First-principles data

With DFT-LDA, we obtain for monoclinic (P21/c) ZrO2 with La on 9.38% of the cation sites and V on 9.38% of the cation sites (stress-free, one quasi-random Zr26La3V3O64 cell) (remark: not checked against measurements) a mean optical permittivity of 5.66.
Calculations on Sc/H co-substituted tetragonal Hf₀.₅Zr₀.₅O₂ of space group P42/nmc, with Sc on 6.25% of cation sites and H on 3.12% of anion sites (σ = 0, single SQS configuration, Hf₁₅Zr₁₅Sc₂O₆₂H₂) with DFT-LDA (remark: not checked against measurements) yield a mean optical permittivity of 5.44.
Calculations on monoclinic (P21/c) Hf0.5Zr0.5O2 with La on 3.12% of the cation sites and P on 3.12% of the cation sites (stress-free, one quasi-random Hf15Zr15LaPO64 cell) with r²SCAN+rVV10 (remark: not checked against measurements) yield a mean optical permittivity of 4.65.
With DFT (r2SCAN), we obtain for Pca2₁ HfO₂ with 6.25% Na on cation sites, compensated by vacancies on 4.69% of O sites (σ = 0, single SQS configuration, Hf₃₀Na₂O₆₁) (remark: not checked against measurements) a mean optical permittivity of 4.52.
With hybrid DFT (HSE06), we obtain for monoclinic (P21/c) Hf0.5Zr0.5O2 with La on 12.5% of the cation sites, Ti on 6.25% of the cation sites and compensating vacancies on 3.12% of the O sites (stress-free, one quasi-random Hf13Zr13La4Ti2O62 cell) (remark: not checked against measurements) a mean optical permittivity of 4.40.
Calculations on polar orthorhombic (Pca21) HfO2 with Al on 6.25% of the cation sites and Mo on 3.12% of the cation sites (stress-free, one quasi-random Hf29Al2MoO64 cell) with DFT (PBEsol) (remark: not checked against measurements) yield a mean optical permittivity of 5.22.
With DFT-LDA, we obtain for Ta,N-codoped monoclinic Hf₀.₅Zr₀.₅O₂ (P21/c) with Ta on 12.5% of cation sites and N on 6.25% of anion sites (σ = 0, single SQS configuration, Hf₁₄Zr₁₄Ta₄O₆₀N₄) (remark: not checked against measurements) a mean optical permittivity of 5.52.
With r²SCAN+rVV10, we obtain for Ge+Ti co-substituted ZrO₂ with the tetragonal P42/nmc structure (cation-site fractions: 6.25% Ge, 6.25% Ti) (σ = 0, single SQS configuration, Zr₂₈Ge₂Ti₂O₆₄) (remark: not checked against measurements) a mean optical permittivity of 5.11.
Calculations on La,Cl-codoped polar orthorhombic ZrO₂ (Pca2₁) with La on 6.25% of cation sites and Cl on 3.12% of anion sites (σ = 0, single SQS configuration, Zr₃₀La₂O₆₂Cl₂) with DFT-LDA (remark: not checked against measurements) yield a mean optical permittivity of 5.53.
Calculations on monoclinic P21/c Hf₀.₅Zr₀.₅O₂ co-doped with Y (3.12%) and P (3.12%) on the cation sublattice (σ = 0, single SQS configuration, Hf₁₅Zr₁₅YPO₆₄) with r²SCAN+rVV10 (remark: not checked against measurements) yield a mean optical permittivity of 4.64.
Calculations on Pca2₁ ZrO₂ with 12.5% Ho on cation sites, compensated by vacancies on 3.12% of O sites (σ = 0, single SQS configuration, Zr₂₈Ho₄O₆₂) with DFT-LDA (remark: not checked against measurements; a more distorted form of the stress-free polar phase is lower) yield a mean optical permittivity of 5.29.
With r²SCAN+rVV10, we obtain for polar orthorhombic (Pca21) HfO2 with Sc on 6.25% of the cation sites and P on 6.25% of the cation sites (stress-free, one quasi-random Hf28Sc2P2O64 cell) (remark: not checked against measurements) a mean optical permittivity of 4.60.
Calculations on tetragonal (P42/nmc) Hf₀.₅Zr₀.₅O₂:Li with Li at a cation-site fraction of 6.25% and compensating V_O at an O-site fraction of 4.69% (σ = 0, single SQS configuration, Hf₁₅Zr₁₅Li₂O₆₁) with hybrid DFT (HSE06) (remark: not checked against measurements; the tetragonal cell is distorted, and is tetragonal only on average; the cell is held, and may deform if free; nearer to cubic than to tetragonal) yield a mean optical permittivity of 4.41.
Calculations on monoclinic P21/c ZrO₂ co-doped with Mg (6.25%) and W (6.25%) on the cation sublattice (σ = 0, single SQS configuration, Zr₂₈Mg₂W₂O₆₄) with DFT-LDA (remark: not checked against measurements) yield a mean optical permittivity of 5.37.
Calculations on N,H-codoped tetragonal ZrO₂ (P42/nmc) with anion-site fractions of 1.56% N and 1.56% H (relaxed lattice, Zr₃₂O₆₂NH simulation cell) with DFT (r2SCAN) (remark: not checked against measurements) yield a mean optical permittivity of 5.15.
Calculations on monoclinic P21/c HfO₂ co-doped with Ca (3.12%) and Ta (6.25%) on the cation sublattice (σ = 0, single SQS configuration, Hf₂₉Ta₂CaO₆₄) with DFT (r2SCAN) (remark: not checked against measurements) yield a mean optical permittivity of 4.58.